An S atom (bonded to 2 O, and to 2 Ru of the surface) of intact adsorbed SO2 on Ru(0001) with one hcp-bound O atom per four top-layer Ru atoms (2×2 periodicity) (coverage 0.99 × 10¹⁴ cm⁻²) was studied in PBEsol ΔSCF on r2SCAN+rVV10 geometries (remark: not checked against measurements), where its work-function-corrected S 2p3/2 binding energy shift vs. S with 2 bonded O neighbours in SO2 vapour (Φ of the adsorbate-free surface added) equals -4.37 eV. Within all-electron r2SCAN ΔSCF on r2SCAN+rVV10 geometries, an S atom (bonded to H and C) of gaseous benzenethiol (PhSH) (molecule in isolation) is found to have a S 2p3/2 XPS peak shift in binding energy, referenced to S with 2 bonded H neighbours in H2S vapour of -0.79 eV. Within r2SCAN ΔSCF on r2SCAN+rVV10 geometries, an S atom (in SH; bonded to H, and to Ga of the surface; accepting 2 H bonds from N, donating an H bond to N) of the adsorbed product of the step NH2* + H2S → SH* + NH3 on (10-10)-oriented GaN whose outermost Ga atoms each carry one NH2 and whose outermost N atoms each carry one H (coverage 1.01 × 10¹⁴ cm⁻²) (remark: not checked against measurements; the product may have lower forms) is found to have a S 2p3/2 XPS peak shift in binding energy, referenced to S with 2 bonded H neighbours in H2S vapour of -4.08 eV, a S 2p3/2 initial-state shift vs. S bound to 2 H in H2S(g) of -1.40 eV and a S 2p3/2 final-state shift (screening part only) vs. S bonded to 2 H in H2S(g) of -2.68 eV. Within all-electron r2SCAN ΔSCF on r2SCAN+rVV10 geometries, an S atom (bonded to 4 F) of gaseous sulfur tetrafluoride (SF4) (molecule in isolation) is found to have a S 2p3/2 XPS peak shift in binding energy, referenced to S with 2 bonded H neighbours in H2S vapour of 6.80 eV. Within PBEsol ΔSCF on r2SCAN+rVV10 geometries, an S atom (bonded to 4 F, and to Cu of the surface) of intact adsorbed SF4 on bare Cu(111) surface (coverage 1.14 × 10¹⁴ cm⁻²) (remark: not checked against measurements) is found to have a work-function-corrected S 2p3/2 binding energy shift vs. S with 4 bonded F neighbours in SF4 vapour (Φ of the adsorbate-free surface added) of -4.45 eV. An S atom (bonded to C, and to Si and Ti of the surface) of intact adsorbed COS on clean C54 TiSi2(001) surface (coverage 0.64 × 10¹⁴ cm⁻²) was studied in RPBE ΔSCF on r2SCAN+rVV10 geometries (remark: not checked against measurements; the thin slab distorts; the surface is metastable, as it has a lower form; partly dissociated, with a bond stretched by over 18%), where its ΔBE(S 2p3/2) vs. S bonded to C in COS(g) (adsorbate-free surface work function Φ added) equals -4.67 eV. Within PBEsol ΔSCF on r2SCAN+rVV10 geometries, an S atom (bonded to O of the surface) of adsorbed atomic S on amorphous HfO2 with 6.7 OH per nm² (coverage 0.84 per nm²) (remark: not checked against measurements; one small patch, and a learned potential made the glass; a bond of the surface opens) is found to have a S 2p3/2 XPS peak shift in binding energy, referenced to S with 2 bonded H neighbours in H2S vapour of -2.89 eV. Within PBEsol ΔSCF on r2SCAN+rVV10 geometries, an S atom (bonded to H and C, and to Zn of the surface) of intact adsorbed EtSH on fluorinated w-ZnO(10-10), 11.9 F nm⁻² (coverage 0.75 × 10¹⁴ cm⁻²) (remark: not checked against measurements; the surface is metastable, as it has a lower form; a bond of the surface opens) is found to have a ΔEB(S 2p3/2) relative to S bound to H and C in C₂H₅SH(g) of 1.51 eV.